First-principles data

reaction Al(CH3)2Cl* → Al(CH3)2* + Cl* on Al-terminated γ-TiAl(110) precovered with 8.8 CH3 per nm², 1.37 nm² cell
functional: rev-vdW-DF2
remark: the layer has a lower arrangement that the search missed; the barrier may be too high, as the path starts above the reactants' lowest state; the saddle has no imaginary mode on a rigid slab; the surface itself rearranges; counts from the reactant's rearranged layer; the top may be too high, as its layer is in a higher form than the reactant's; the search may have missed a lower arrangement of the layer; may include a further rebuilding of the surface; the layer is metastable
r(Al···Cl) of the scissile bond in the transition structure: 2.81 Å
transition-state net Bader charge of the adsorbate: -0.74 e
ZPE correction to the forward barrier: -0.02 eV

4H-SiC [P63mc], Si on C's site next to a vacancy of C, in its lowest form at each charge
functional: HSE06
remark: not checked against measurements
V_rel (q = 0): 12.3 Å3
formation energy sensitivity to equibiaxial tensile strain in the (001) plane for the defect with charge 0, ∂E_form/∂ε: -358 meV/%
minimum ∂E_form/∂ε over orientations, uniaxial tension along [100] with lateral relaxation, charge state 0: -213 meV/%
strain derivative of the defect formation energy for uniaxial stress along [100] (tensile strain positive), charge state 0, maximum over defect orientations: 0 meV/%

cubic AlN (110) slab model (rock salt, Fm-3m, 10 cation layers, no substrate), 2×2 cell, with 2 HF taken up on each face per 46 Å² cell
functional: r2SCAN+rVV10
remark: not checked against measurements
expansion (+) or contraction (−) of the 1–2 cation layer spacing relative to bulk (numbering starts at the outermost layer, both faces averaged): -10.4 %
expansion (+) or contraction (−) of the 2–3 cation layer spacing relative to bulk (numbering starts at the outermost layer, both faces averaged): 5.8 %
expansion (+) or contraction (−) of the 3–4 cation layer spacing relative to bulk (numbering starts at the outermost layer, both faces averaged): -2.5 %
expansion (+) or contraction (−) of the 4–5 cation layer spacing relative to bulk (numbering starts at the outermost layer, both faces averaged): 1.5 %
expansion (+) or contraction (−) of the 5–6 cation layer spacing relative to bulk (numbering starts at the outermost layer, both faces averaged): -1.1 %

a 2-atom Ti cluster on Ag(111), lowest form found, unreacted with the surface
functional: r2SCAN+rVV10
remark: this method missed its lab check
E_b/n relative to isolated adatoms (positive = attractive): 0.34 eV
detachment energy of one atom to an isolated adatom: 0.68 eV
excess energy per atom relative to the bulk metal: 1.99 eV
cohesive energy per atom of the adsorbed cluster, including its bonding to the surface, vs. free atoms (positive = bound): 2.89 eV

second transition state in the aqueous cleavage of the Sn-O bond of Sn(OH)3-OSn(OH)3 (a cluster model of SnO2) by HO2⁻ (keeping its O-O bond), 3 further explicit waters, etchant at 1 mol/L, a path on which the metal first binds the new group; at this point: H transfer
functional: B3LYP-D4/C-PCM
Sn–O distance to the leaving group: 2.152 Å
imaginary-mode frequency ν_i (magnitude): 456 cm-1

amorphous Ga-Zn oxide (Ga:Zn = 2:1), O atom (bonded to 2 Ga and 1 Zn; 3.97 Å from the defect) at an O vacancy (charge 0; the missing O was bonded to 3 Ga; nearest metals Ga at 1.4 Å, Ga at 1.5 Å, Ga at 2.8 Å, Ga at 3.4 Å and Ga at 3.6 Å)
functional: LAK on r2SCAN geometries
remark: such values missed their lab check; a learned potential made the glass; includes a lasting rearrangement of the glass
nuclear quadrupole coupling constant C_Q of ¹⁷O: 4.52 MHz

cyclic C(CH₂CH₃)CH₂CH₂CH₂CH adsorbed on the Rh(100) surface
functional: r2SCAN+rVV10//rev-vdW-DF2
remark: the same calculation in rev-vdW-DF2 missed its lab check
adsorption energy E_ads (negative = bound): -2.04 eV
formation energy referenced to gas-phase CH₄ and H₂: 4.62 eV

clean m-HfO₂(-111), O atom (in C3H5O2; bonded to C, and to Hf of the surface; one of 2 alike) of reacted EtCOOH (split into C3H5O2 (on Hf) and H (on O)), coverage 0.76 per nm²
functional: HSE06 ΔSCF on r2SCAN+rVV10 geometries
remark: its lab check passed, but had no case like this; other products may be lower
O 1s binding energy (referenced to the vacuum level of the adsorbate-free surface, calibrated to one measured line): 537.15 eV
O 1s core-level shift with respect to the substrate line: 1.66 eV

β-Ga2O3 [C2/m], Br on O's site, charge +2, spin 1/2, on the O site with 3 Ga at a mean 1.91 Å, about C1 symmetry, nucleus: Ga with 4 O at 1.80 to 1.93 Å, 1.93 Å from the atom with the most spin
functional: r2SCAN on HSE06 geometries
remark: this charge is never the stable one; the isotropic part lacks core polarization; in a test radical the isotropic part was over 25% off the all-electron value
⁶⁹Ga isotropic hyperfine coupling: -49.3 MHz
anisotropic part (A∥ − a_iso)/2 of the ⁶⁹Ga hyperfine interaction: -1.58 MHz

near-interface N vacancy in Si₂N₂O/Si(001), 4.3 Å into the amorphous Si2N2O from interface 1, at a site bonded to 3 Si
functional: HSE06
remark: one site in one model; this method missed its lab check
spacing of the (q/q−1) and (q+1/q) charge transition levels, U_eff = ε(q/q−1) − ε(q+1/q), at q = 0: 0.74 eV

fluorine incorporated in place of oxygen in an amorphous In-Zn-O network (In-to-Zn ratio of 1 to 3), mean over sites
functional: DD-PBE0
remark: a learned potential made the glass; not checked against measurements; the sites that gave a value needn't be typical; some of the neutral vacancies are shallow in r2SCAN, and may ionise in a larger cell
Fermi level, counted upwards from the conduction band minimum, at which the ion takes two electrons and parts into a neutral O vacancy and a distant ion (charge +1): 0.55 eV

N₂H₄* → NH₂NH* + H* on Mo(321) precovered with 2.7 CH₂CHCH₂/nm², 1.11 nm² cell
functional: RPBE//rev-vdW-DF2
remark: any barrier to entering the layer is left out
transition-state energy relative to the gas-phase reactant: 0.27 eV

amorphous HfO₂/amorphous Al₂O₃ heterostructure, O atom (bonded to 4 Al at 1.81 to 2.11 Å; 3.9 Å into the amorphous Al2O3 from the interface) in a stack
functional: HSE06 ΔSCF
remark: atoms' shifts narrowly missed their lab check; one small model of the interface
ΔBE(O 1s) vs. the amorphous Al₂O₃ interior mean: 0.61 eV

an extra Co atom in amorphous La2O3, charge +1, mean over cells
functional: r2SCAN+rVV10 on r2SCAN geometries
remark: not checked against measurements; a learned potential made the glass; the glass settles at the lowest site, which raises the barrier; a lower path may be missing
activation barrier for moving 10 Å from the ground-state site: 2.81 eV

h-BN, Hᵢ-V_N, at the measured lattice, charge 0, atom: N with 3 B at 1.46 to 1.51 Å, 2.4 Å from the defect
functional: HSE06 ΔSCF on r2SCAN geometries
remark: such values missed their lab check
N 1s core-level binding energy shift from the defect-free crystal: 0.16 eV

bare TiN(100), ordered monolayer of the phosphonic acid C7H9O3P (R-PO(OH)2 → RPO3H* + ½ H2, R = benzyl), 4.48 molecules per nm², 2 per cell
functional: optB88-vdW on rev-vdW-DF2 geometries
remark: this kind of calculation missed its lab check; such changes were mostly too negative; noisy by about 0.05 eV
work function shift ΔΦ on coating: 0.63 eV